| Formula | Space group | System | Theory | Remark | Result |
|---|---|---|---|---|---|
| LaPtGe2 | P21/m | Sn substituting for Ge (3-fold site), 1 in 16 | r2SCAN meta-GGA | - | substitution energy 0.32 eV |
| orthorhombic strontium iodide (SrI₂) | Pbca, no. 61 | (010)-oriented surface, 15.2 Å film | HSE06 hybrid DFT | - | calculated band gap 4.59 eV |
| monoclinic ordered Mg₀.₅Cd₀.₅ZnSiO₄ | Pm, no. 6 | - | DFT (PBEsol) | - | energy of formation -2.12 eV per atom |
| trigonal Ba₂Ag₆In | P3̄m1, no. 164 | (101̄1)-oriented surface, 8.2 Å film | HSE06 hybrid DFT | - | density of states within about 0.2 eV of the Fermi level 0.431 states/eV per atom |
| monoclinic Ca₂AlGeAs | P2₁/m, no. 11 | (010)-oriented surface, 12.7 Å film | r²SCAN+rVV10 | - | calculated band gap 0.61 eV |
| Ba3SiO5 | I4/mcm | Be substituting for Si, 1 in 4 | DSH | - | calculated gap between filled and empty levels 3.643 eV; net spin moment of the cell 2 μB; largest spin moment on one atom 0.476 μB |
| rhombohedral Hf₂GaC | R3̄m, no. 166 | (112̄0)-oriented surface, 9.8 Å film | HSE12 | - | calculated band gap 0.00 eV |
| tetragonal MgHfZrPd | P4mm, no. 99 | (110)-oriented surface, 6.9 Å film | PET-OMAD-S (machine-learned potential) | - | surface energy 1.54 J/m² |
| hexagonal La₂Zn₃Al₆ | P6̄2m, no. 189 | (101̄0)-oriented surface, 13.4 Å film | DFT (PBEsol) | - | surface energy 1.39 J/m² |
| hexagonal Bi₂Ge₃O₉ | P6₃/m, no. 176 | Se_Ge defect, 1 in 6 | evGW0@r²SCAN | - | calculated widest gap near the Fermi level 4.771 eV; calculated gap between filled and empty levels 4.771 eV |
| Ti4CoAl3 | Cm | - | HSE03 | - | calculated band gap 0.00 eV |
| hexagonal Ca₃Ag₃As₂Sb | P6̄2m, no. 189 | (101̄0)-oriented surface, 12.5 Å film | HSE06 hybrid DFT | doubtful: it includes the strain energy of another functional's geometry | surface energy 0.90 J/m² |
| Ti₂GaC MAX phase | - | Cu_Ti defect, 1 in 16 | DFT (PBEsol) | - | density of states within about 0.4 eV of the Fermi level 0.510 states/eV per atom |
| tetragonal SrAuZn₂Ga | I4mm, no. 107 | Au_Zn[0] defect, 25-atom cell, from the pure elements | SevenNet-l3i5 (machine-learned potential) | - | defect formation energy -0.34 eV |
| tetragonal ordered KCaP₀.₅As₀.₅ | P4mm, no. 99 | Ge_As defect, 1 in 4 | SCAN0 | - | calculated widest gap near the Fermi level 1.167 eV; calculated gap between filled and empty levels 0.000 eV; net spin moment of the cell 1 μB; largest spin moment on one atom 0.304 μB |
| monoclinic Ti₂Nb₃N₅ | C2/m, no. 12 | - | mBEEF | doubtful: it includes the strain energy of another functional's geometry | energy of formation -1.34 eV per atom |
| tetragonal YTaGe | P4/nmm, no. 129 | (100)-oriented surface, 10.0 Å film | DFT (PBEsol) | - | density of states within about 0.2 eV of the Fermi level 0.985 states/eV per atom |
| monoclinic CsCr₅Se₈ | C2/m, no. 12 | V_Cr[0] defect (site 3 of 3), 28-atom cell, from the pure elements | DFT (PBEsol) | doubtful: it relaxed to a cell whose proportions differ from the given one's by over 8% | defect formation energy 1.77 eV |
| trigonal In₈N₅As₃ | P3m1, no. 156 | V_In[0] defect (site 4 of 8), 48-atom cell | r²SCAN+SOC | - | density of states within about 0.4 eV of the Fermi level 0.127 states/eV per atom |
| tetragonal Ti₃Fe₄Ga | P4/mmm, no. 123 | - | MACE-MPA-0 (machine-learned potential) | - | bulk modulus 169 GPa |
| cubic MnFe₂Al | F4̄3m, no. 216 | Al_Mn[0] defect, 32-atom cell | DFT (PBEsol) | doubtful | density of states within about 0.4 eV of the Fermi level 0.853 states/eV per atom; spin polarisation near the Fermi level 12.93 %; net spin moment of the cell 19.92 μB; largest spin moment on one atom 2.155 μB |
| HfTi5N4 | P-1 | C substituting for N (next to 1 Hf and 5 Ti), 1 in 12 | DFT (PBEsol) | - | density of states within about 0.4 eV of the Fermi level 0.539 states/eV per atom |
| monoclinic InSe₂ | C2/m, no. 12 | freestanding sheet, 1 layer | PET-OMat-S+D3(BJ) (machine-learned potential) | - | cleavage energy 0.37 J/m² |
| hexagonal SrRhAs | P6₃/mmc, no. 194 | (112̄0)-oriented surface, 4.2 Å film | r2SCAN meta-GGA | - | calculated band gap 0.00 eV |
| Sc2ZrO | P63/mmc | (11-20) surface, 7.9 Å film | DFT (PBEsol) | - | surface energy 1.56 J/m² |
| monoclinic ordered PbS₀.₅Se₀.₂₅Te₀.₂₅ | C2/m, no. 12 | - | r2SCAN meta-GGA | - | shortest distance between two atoms 3.002 Å |
| CdSnBi2 | I-42d | neutral Sn vacancy, 32-atom cell | r²SCAN+rVV10 | - | density of states within about 0.4 eV of the Fermi level 0.442 states/eV per atom |
| tetragonal Sc₃AuAl₂ | P4/mmm, no. 123 | (110)-oriented surface, 4.8 Å film | r2SCAN meta-GGA | - | work function 3.43 eV |
| PbSn4STe4 | I4/mmm | - | DFT (PBEsol) | - | energy of formation -0.32 eV per atom |
| tetragonal Pt₃Cu₂ | P4/m, no. 83 | - | r2SCAN meta-GGA | - | density of states within about 0.2 eV of the Fermi level 0.934 states/eV per atom |
| tetragonal Cd₆SSe₂Te₃ | P4̄m2, no. 115 | Sᵢ[0] defect, 24-atom cell, from the pure elements | DFT (PBEsol) | - | defect formation energy 0.98 eV |
| Sr3Fe2SnO9 | P-3m1 | - | PBEsol+DMFT | - | largest lasting moment of a d shell in the paramagnet 3.794 μB; largest instantaneous moment of a d shell 3.951 μB |